Relaxed structures from a DFT study of an Al vacancy near the interface of pseudomorphic Al0.25Ga0.75N on GaN(0001)

They can include metastable forms and reference structures, such as a clean host or a free molecule. Learned potentials proposed many of the starting structures, and made any amorphous part.

A periodic cell (Al39Ga280N320, charge -3), relaxed in HSE06:
639
Lattice="12.7344 11.0283 0 -12.7344 11.0283 0 0 0 25.7721" pbc="T T T"
N 6.366 7.353 0.616
N 0 1.841 0.716
N -4.779 4.595 0.716
N -1.591 4.595 0.717
N 1.588 4.593 0.714
N 4.775 4.583 0.719
N -6.368 7.352 0.673
N -3.187 7.354 0.718
N -0.005 7.353 0.673
N 3.173 7.359 0.719
N -11.14 10.107 0.718
N -7.962 10.105 0.718
N -4.775 10.105 0.718
N -1.597 10.107 0.718
N 1.588 10.111 0.716
N 4.764 10.116 0.719
N 7.968 10.116 0.719
N 11.144 10.111 0.716
N -9.553 12.862 0.672
N -6.368 12.862 0.716
N -3.184 12.862 0.672
N -0.002 12.869 0.716
N 3.18 12.871 0.671
N 6.366 12.872 0.714
N 9.552 12.871 0.671
N -4.777 15.612 0.719
N -1.59 15.621 0.714
N 1.588 15.624 0.717
N 4.776 15.624 0.716
N -3.175 18.387 0.719
N 0.003 18.381 0.673
N 3.184 18.382 0.718
Ga -3.184 3.671 1.333
Ga 0.001 3.677 1.345
Ga 3.183 3.671 1.33
Ga -4.782 6.435 1.336
Ga -1.588 6.436 1.334
Ga 1.587 6.436 1.33
Ga 4.79 6.442 1.294
Ga -9.552 9.19 1.349
Ga -6.368 9.185 1.336
Ga -3.185 9.19 1.349
Ga 0 9.185 1.332
Ga 3.182 9.191 1.341
Ga 6.366 9.173 1.294
Ga 9.55 9.191 1.341
Ga -11.139 11.95 1.333
Ga -7.965 11.95 1.333
Ga -4.772 11.95 1.333
Ga -1.598 11.95 1.333
Ga 4.769 11.95 1.33
Ga 7.962 11.95 1.33
Ga 1.595 11.951 1.331
Ga 11.137 11.951 1.331
Ga -6.368 14.704 1.342
Ga -3.186 14.699 1.33
Ga -0.003 14.705 1.345
Ga 3.181 14.699 1.333
Ga 6.366 14.703 1.346
Ga -4.792 17.471 1.294
Ga -1.59 17.464 1.33
Ga 1.585 17.465 1.334
Ga 4.779 17.463 1.336
Ga -0.002 20.213 1.332
N -3.185 3.676 3.295
N -0.002 3.676 3.302
N 3.18 3.672 3.294
N -4.779 6.435 3.297
N -1.592 6.435 3.296
N 1.586 6.433 3.294
N 4.777 6.435 3.275
N -9.552 9.19 3.305
N -6.368 9.187 3.297
N -3.185 9.19 3.305
N -0.002 9.188 3.295
N 3.18 9.192 3.301
N 6.366 9.187 3.275
N 9.552 9.192 3.301
N -11.142 11.948 3.295
N -7.962 11.947 3.295
N -4.774 11.947 3.295
N -1.595 11.948 3.295
N 1.592 11.949 3.294
N 11.14 11.949 3.294
N 4.772 11.952 3.293
N 7.96 11.952 3.293
N -6.368 14.701 3.301
N -3.182 14.7 3.294
N 0 14.704 3.302
N 3.183 14.704 3.295
N 6.366 14.706 3.303
N -4.779 17.463 3.275
N -1.589 17.461 3.294
N 1.59 17.463 3.296
N 4.776 17.463 3.297
N 0 20.216 3.295
Ga -0.002 1.837 3.927
Ga -4.776 4.595 3.929
Ga -1.594 4.596 3.928
Ga 1.592 4.596 3.926
Ga 4.774 4.6 3.915
Ga 3.187 7.35 3.914
Ga -6.368 7.352 3.935
Ga -3.185 7.351 3.93
Ga 0 7.352 3.931
Ga 6.366 7.353 3.911
Ga -11.145 10.11 3.929
Ga -7.959 10.11 3.93
Ga -4.777 10.11 3.93
Ga -1.592 10.11 3.929
Ga 1.591 10.11 3.926
Ga 4.779 10.107 3.914
Ga 7.953 10.107 3.914
Ga 11.141 10.11 3.926
Ga -9.552 12.867 3.93
Ga -6.368 12.866 3.926
Ga -3.185 12.867 3.93
Ga -0.001 12.865 3.927
Ga 3.183 12.866 3.93
Ga 6.366 12.865 3.926
Ga 9.549 12.866 3.93
Ga -4.776 15.629 3.915
Ga -1.594 15.624 3.926
Ga 1.591 15.624 3.928
Ga 4.773 15.624 3.929
Ga -3.189 18.378 3.914
Ga -0.002 18.38 3.93
Ga 3.182 18.379 3.93
N -0.001 1.838 5.886
N -4.776 4.596 5.888
N -1.594 4.596 5.887
N 1.59 4.595 5.885
N 4.773 4.596 5.877
N -6.368 7.352 5.891
N -3.185 7.352 5.889
N -0.002 7.352 5.888
N 3.182 7.351 5.877
N 6.366 7.353 5.874
N -11.143 10.109 5.887
N -7.96 10.108 5.888
N -4.777 10.108 5.888
N -1.593 10.109 5.887
N 1.589 10.11 5.885
N 4.775 10.11 5.877
N 7.957 10.11 5.877
N 11.143 10.11 5.885
N -9.552 12.865 5.887
N -6.368 12.864 5.885
N -3.185 12.865 5.887
N -0.002 12.866 5.886
N 3.182 12.867 5.887
N 6.366 12.867 5.885
N 9.55 12.867 5.887
N -4.776 15.624 5.877
N -1.593 15.623 5.885
N 1.591 15.624 5.887
N 4.774 15.624 5.888
N -3.185 18.38 5.877
N 0 18.381 5.888
N 3.183 18.38 5.889
Ga -3.185 3.676 6.524
Ga -0.001 3.676 6.522
Ga 3.184 3.678 6.518
Ga -4.776 6.433 6.526
Ga -1.593 6.433 6.524
Ga 1.593 6.434 6.518
Ga 4.775 6.434 6.512
Ga -9.552 9.19 6.524
Ga -6.368 9.191 6.525
Ga -3.185 9.19 6.524
Ga -0.001 9.191 6.522
Ga 3.184 9.19 6.514
Ga 6.366 9.19 6.512
Ga 9.548 9.19 6.514
Ga -11.144 11.948 6.523
Ga -7.96 11.948 6.522
Ga -4.777 11.948 6.522
Ga -1.593 11.948 6.523
Ga 1.59 11.947 6.521
Ga 4.775 11.945 6.518
Ga 7.957 11.945 6.518
Ga 11.142 11.947 6.521
Ga -6.368 14.707 6.514
Ga -3.186 14.706 6.518
Ga -0.002 14.704 6.522
Ga 3.182 14.704 6.524
Ga 6.366 14.704 6.523
Ga -4.778 17.462 6.512
Ga -1.595 17.462 6.518
Ga 1.59 17.461 6.524
Ga 4.774 17.461 6.526
Ga -0.002 20.219 6.522
N -3.185 3.677 8.478
N -0.002 3.676 8.479
N 3.182 3.676 8.472
N -4.776 6.433 8.48
N -1.594 6.433 8.478
N 1.59 6.433 8.472
N 4.774 6.433 8.466
N -9.552 9.19 8.482
N -6.368 9.19 8.48
N -3.185 9.19 8.482
N -0.002 9.191 8.476
N 3.182 9.191 8.472
N 6.366 9.191 8.466
N 9.55 9.191 8.472
N -11.144 11.947 8.477
N -7.96 11.946 8.476
N -4.776 11.946 8.476
N -1.593 11.947 8.477
N 1.59 11.948 8.476
N 4.774 11.948 8.472
N 7.958 11.948 8.472
N 11.142 11.948 8.476
N -6.368 14.704 8.472
N -3.185 14.704 8.472
N -0.001 14.704 8.479
N 3.182 14.705 8.478
N 6.366 14.705 8.48
N -4.776 17.462 8.466
N -1.593 17.461 8.472
N 1.591 17.461 8.478
N 4.774 17.461 8.48
N 0 20.219 8.476
Ga -0.001 1.837 9.119
Ga -4.775 4.595 9.12
Ga -1.593 4.595 9.119
Ga 1.593 4.596 9.115
Ga 4.773 4.598 9.111
Ga -6.368 7.352 9.118
Ga -3.184 7.351 9.12
Ga 0 7.352 9.114
Ga 3.184 7.351 9.111
Ga 6.366 7.353 9.107
Ga -11.146 10.11 9.119
Ga -7.959 10.111 9.12
Ga -4.777 10.111 9.12
Ga -1.591 10.11 9.119
Ga 1.591 10.11 9.114
Ga 4.776 10.109 9.112
Ga 7.955 10.109 9.112
Ga 11.141 10.11 9.114
Ga -9.552 12.868 9.114
Ga -6.368 12.867 9.114
Ga -3.185 12.868 9.114
Ga -0.001 12.865 9.119
Ga 3.183 12.865 9.114
Ga 6.366 12.864 9.116
Ga 9.549 12.865 9.114
Ga -4.776 15.626 9.111
Ga -1.595 15.625 9.115
Ga 1.591 15.624 9.119
Ga 4.773 15.623 9.12
Ga -3.187 18.379 9.111
Ga -0.003 18.38 9.114
Ga 3.182 18.379 9.12
N -0.001 1.836 11.072
N -4.774 4.596 11.074
N -1.595 4.596 11.073
N 1.593 4.596 11.066
N 4.771 4.597 11.061
N -3.185 7.349 11.074
N 3.182 7.349 11.061
N -6.368 7.351 11.07
N -0.001 7.353 11.064
N 6.366 7.353 11.052
N -11.146 10.111 11.072
N -7.958 10.11 11.073
N -4.779 10.11 11.073
N -1.591 10.111 11.072
N 1.587 10.112 11.066
N 4.777 10.111 11.061
N 7.955 10.111 11.061
N 11.145 10.112 11.065
N -9.552 12.866 11.064
N -6.368 12.862 11.066
N -3.185 12.866 11.064
N -0.002 12.864 11.072
N 3.182 12.867 11.064
N 6.366 12.864 11.067
N 9.55 12.867 11.064
N -4.774 15.625 11.061
N -1.595 15.625 11.066
N 1.592 15.625 11.073
N 4.772 15.624 11.074
N -3.185 18.377 11.061
N -0.001 18.381 11.064
N 3.182 18.377 11.074
Ga -3.184 3.672 11.718
Ga 0.002 3.677 11.707
Ga 3.184 3.676 11.714
Ga -4.778 6.433 11.718
Ga -1.588 6.434 11.717
Ga 1.592 6.435 11.714
Ga 4.779 6.436 11.713
Ga -9.553 9.191 11.706
Ga -6.368 9.188 11.718
Ga -3.184 9.191 11.706
Ga 0.001 9.188 11.716
Ga 3.183 9.19 11.698
Ga 6.366 9.186 11.713
Ga 9.548 9.19 11.698
Ga -11.141 11.95 11.717
Ga -1.596 11.95 11.717
Ga 1.593 11.948 11.716
Ga 4.773 11.946 11.715
Ga 7.959 11.946 11.715
Ga 11.139 11.948 11.716
Ga -7.962 11.951 11.716
Ga -4.775 11.951 11.716
Ga -6.368 14.706 11.697
Ga -3.186 14.705 11.714
Ga -0.004 14.705 11.707
Ga 3.181 14.7 11.718
Ga 6.366 14.701 11.707
Ga -4.781 17.464 11.713
Ga -1.594 17.463 11.714
Ga 1.586 17.463 11.717
Ga 4.775 17.461 11.719
Ga -0.003 20.216 11.716
N 0.001 3.677 13.649
N -9.552 9.19 13.649
N -3.185 9.19 13.649
N 3.179 9.193 13.631
N 9.553 9.193 13.631
N -6.368 14.701 13.63
N -0.004 14.705 13.649
N -3.183 3.642 13.673
N 3.181 3.64 13.663
N -4.807 6.449 13.674
N 1.559 6.45 13.663
N -1.562 6.451 13.672
N 4.805 6.452 13.658
N -6.368 9.155 13.674
N -0.002 9.156 13.67
N 6.366 9.155 13.658
N -11.113 11.964 13.672
N -7.99 11.964 13.67
N -4.746 11.964 13.67
N -1.624 11.964 13.672
N 1.619 11.966 13.67
N 4.744 11.967 13.664
N 7.988 11.967 13.664
N 11.112 11.966 13.67
N -3.184 14.669 13.663
N 3.181 14.67 13.673
N 6.366 14.703 13.65
N -4.808 17.48 13.658
N -1.562 17.478 13.663
N 1.56 17.479 13.672
N 4.804 17.478 13.674
N -0.001 20.184 13.67
Ga -0.001 1.841 14.299
Ga -4.778 4.59 14.298
Ga -1.588 4.593 14.298
Ga 1.596 4.598 14.302
Ga 4.78 4.598 14.297
Al -6.368 7.351 14.282
Ga -3.183 7.353 14.297
Al 0.005 7.351 14.283
Ga 3.187 7.357 14.297
Al 6.366 7.353 14.298
Ga -11.145 10.108 14.298
Ga -7.963 10.111 14.297
Ga -4.774 10.111 14.297
Ga -1.592 10.108 14.298
Ga 1.598 10.106 14.297
Ga 4.773 10.104 14.297
Ga 7.959 10.104 14.297
Ga 11.134 10.106 14.297
Al -9.551 12.871 14.283
Ga -6.368 12.876 14.297
Al -3.186 12.871 14.283
Ga -0.002 12.869 14.299
Al 3.184 12.863 14.284
Ga 6.366 12.86 14.303
Al 9.548 12.863 14.284
Ga -4.783 15.626 14.297
Ga -1.599 15.626 14.302
Ga 1.585 15.622 14.298
Ga 4.776 15.618 14.298
Ga -3.19 18.385 14.297
Al -0.007 18.38 14.283
Ga 3.18 18.382 14.297
N 0.003 1.876 16.249
N -4.807 4.576 16.25
N -1.56 4.579 16.249
N 1.566 4.581 16.249
N 4.811 4.562 16.222
N -6.368 7.35 16.173
N -3.186 7.386 16.248
N -0.003 7.353 16.17
N 3.172 7.402 16.223
N 6.366 7.353 16.168
N -11.111 10.09 16.248
N -7.99 10.088 16.248
N -4.747 10.088 16.248
N -1.626 10.09 16.248
N 1.613 10.098 16.245
N 4.727 10.096 16.223
N 8.005 10.096 16.223
N 11.119 10.098 16.245
N -9.551 12.864 16.171
N -6.368 12.892 16.245
N -3.185 12.864 16.171
N -0.005 12.904 16.249
N 3.18 12.869 16.171
N 6.366 12.897 16.249
N 9.552 12.869 16.171
N -4.814 15.591 16.222
N -1.568 15.609 16.248
N 1.557 15.607 16.249
N 4.804 15.604 16.25
N -3.175 18.43 16.223
N 0 18.381 16.17
N 3.184 18.414 16.248
Ga -3.181 3.663 16.858
Al 0.009 3.681 16.855
Ga 3.201 3.68 16.872
Ga -4.783 6.433 16.856
Ga -1.579 6.44 16.857
Ga 1.604 6.447 16.873
Ga 4.793 6.445 16.913
Al -9.552 9.189 16.852
Ga -6.368 9.181 16.855
Al -3.185 9.189 16.852
Ga 0.002 9.18 16.858
Al 3.188 9.188 16.852
Ga 6.366 9.17 16.913
Al 9.544 9.188 16.852
Ga 4.767 11.931 16.873
Ga 7.965 11.931 16.873
Ga -11.132 11.954 16.857
Ga -7.968 11.956 16.857
Ga -4.769 11.956 16.857
Ga -1.605 11.954 16.857
Ga 1.598 11.952 16.859
Ga 11.134 11.952 16.859
Al -6.368 14.712 16.852
Ga -3.203 14.708 16.872
Al -0.012 14.709 16.855
Ga 3.178 14.691 16.858
Al 6.366 14.693 16.855
Ga -4.795 17.473 16.913
Ga -1.606 17.475 16.873
Ga 1.576 17.468 16.857
Ga 4.781 17.462 16.856
Ga -0.005 20.208 16.858
N -0.001 3.676 18.744
N 4.582 6.322 18.742
N -9.548 9.187 18.743
N -3.189 9.187 18.743
N 3.167 9.2 18.738
N 9.564 9.2 18.738
N 6.366 9.415 18.742
N -6.368 14.686 18.738
N -0.001 14.705 18.744
N 6.366 14.71 18.744
N -4.585 17.351 18.742
N 3.159 3.586 18.814
N -3.174 3.657 18.813
N -4.813 6.451 18.811
N -1.577 6.459 18.812
N 1.503 6.455 18.814
N -6.368 9.146 18.811
N -0.008 9.155 18.812
N -11.115 11.949 18.812
N -1.622 11.949 18.812
N -7.991 11.953 18.813
N -4.745 11.953 18.813
N 1.613 11.973 18.813
N 4.709 12.016 18.814
N 8.023 12.016 18.814
N 11.119 11.973 18.813
N -3.162 14.615 18.814
N 3.171 14.685 18.813
N -1.505 17.483 18.814
N 1.575 17.487 18.812
N 4.811 17.479 18.811
N 0.006 20.183 18.812
Ga 0.005 1.848 19.413
Ga -4.783 4.586 19.413
Ga -1.576 4.599 19.414
Ga 1.604 4.601 19.402
Ga 4.781 4.617 19.405
Al -6.368 7.349 19.414
Ga 3.204 7.348 19.405
Ga -3.192 7.359 19.416
Al -0.013 7.354 19.416
Ga -11.14 10.1 19.416
Ga -7.965 10.104 19.415
Ga -4.772 10.104 19.415
Ga -1.597 10.1 19.416
Ga 1.607 10.102 19.413
Ga 4.789 10.095 19.405
Ga 7.943 10.095 19.405
Ga 11.125 10.102 19.413
Al -9.556 12.852 19.416
Ga -6.368 12.885 19.413
Al -3.18 12.852 19.416
Ga -0.008 12.877 19.413
Al 3.171 12.88 19.415
Ga 6.366 12.854 19.401
Al 9.561 12.88 19.415
Ga -4.783 15.645 19.405
Ga -1.607 15.63 19.402
Ga 1.573 15.627 19.414
Ga 4.78 15.614 19.413
Ga -3.207 18.376 19.405
Al 0.011 18.383 19.416
Ga 3.189 18.387 19.416
N -6.368 7.35 21.306
N -0.014 7.355 21.31
N -9.554 12.852 21.31
N -3.183 12.852 21.31
N 3.173 12.878 21.309
N 9.559 12.878 21.309
N 0.011 18.383 21.31
N 0.003 1.876 21.376
N -4.808 4.578 21.375
N -1.558 4.581 21.377
N 1.558 4.575 21.372
N 4.801 4.556 21.378
N -3.19 7.389 21.377
N 3.162 7.395 21.378
N -11.109 10.086 21.378
N -7.991 10.085 21.377
N -4.746 10.085 21.377
N -1.628 10.086 21.378
N 1.616 10.095 21.378
N 4.727 10.108 21.377
N 8.005 10.108 21.377
N 11.116 10.095 21.378
N -6.368 12.895 21.378
N -0.005 12.904 21.376
N 6.366 12.908 21.371
N -4.803 15.584 21.378
N -1.56 15.604 21.372
N 1.556 15.61 21.377
N 4.806 15.606 21.375
N -3.164 18.423 21.378
N 3.188 18.417 21.377
N 6.366 7.353 21.642
Ga 4.794 6.445 21.934
Ga 6.366 9.169 21.934
Ga -4.796 17.473 21.934
Ga -3.181 3.67 21.974
Al 0.006 3.679 21.971
Ga 3.189 3.669 21.964
Ga -4.785 6.435 21.974
Ga -1.585 6.439 21.975
Ga 1.589 6.441 21.964
Al -9.551 9.189 21.977
Ga -6.368 9.18 21.975
Al -3.186 9.189 21.977
Ga 0.002 9.181 21.973
Al 3.191 9.187 21.968
Al 9.541 9.187 21.968
Ga -11.136 11.949 21.974
Ga -1.601 11.949 21.974
Ga 4.765 11.947 21.963
Ga 7.967 11.947 21.963
Ga -7.966 11.953 21.973
Ga -4.771 11.953 21.973
Ga 1.597 11.951 21.971
Ga 11.135 11.951 21.971
Al -6.368 14.714 21.968
Ga -3.192 14.697 21.964
Al -0.008 14.708 21.971
Ga 3.178 14.698 21.974
Al 6.366 14.699 21.97
Ga -1.592 17.47 21.964
Ga 1.583 17.468 21.976
Ga 4.782 17.463 21.974
Ga -0.005 20.21 21.973
N -3.183 3.643 23.936
N 3.173 3.623 23.934
N -0.004 3.675 23.871
N -4.813 6.454 23.936
N -1.565 6.455 23.938
N 1.541 6.451 23.934
N -6.368 9.148 23.936
N -9.55 9.189 23.874
N -3.186 9.189 23.874
N -0.004 9.151 23.937
N 3.178 9.193 23.875
N 9.554 9.193 23.875
N -11.112 11.962 23.937
N -7.995 11.962 23.937
N -4.742 11.962 23.937
N -1.625 11.962 23.937
N 1.623 11.97 23.936
N 4.734 11.983 23.933
N 7.998 11.983 23.933
N 11.109 11.97 23.936
N -6.368 14.698 23.875
N -3.176 14.652 23.934
N 0.001 14.704 23.871
N 3.181 14.672 23.936
N 6.366 14.71 23.87
N -1.543 17.479 23.934
N 1.562 17.483 23.938
N 4.81 17.482 23.936
N 0.001 20.179 23.937
N 4.761 6.425 23.956
N 6.366 9.206 23.956
N -4.763 17.454 23.956
Al 6.366 7.353 24.398
Ga -0.001 1.843 24.528
Ga -4.781 4.592 24.529
Ga -1.586 4.594 24.529
Ga 1.589 4.594 24.523
Ga 4.771 4.592 24.524
Al -6.368 7.352 24.542
Ga -3.186 7.357 24.532
Al -0.002 7.351 24.539
Ga 3.179 7.351 24.524
Ga -11.142 10.105 24.531
Ga -7.964 10.107 24.531
Ga -4.773 10.107 24.531
Ga -1.595 10.105 24.531
Ga 1.599 10.105 24.526
Ga 4.773 10.114 24.523
Ga 7.959 10.114 24.523
Ga 11.133 10.105 24.526
Al -9.554 12.864 24.538
Ga -6.368 12.876 24.527
Al -3.183 12.864 24.538
Ga -0.001 12.872 24.528
Al 3.182 12.87 24.537
Ga 6.366 12.869 24.522
Al 9.55 12.87 24.537
Ga -4.774 15.621 24.524
Ga -1.592 15.622 24.523
Ga 1.584 15.622 24.529
Ga 4.779 15.62 24.529
Ga -3.181 18.38 24.524
Al 0 18.38 24.539
Ga 3.184 18.385 24.532
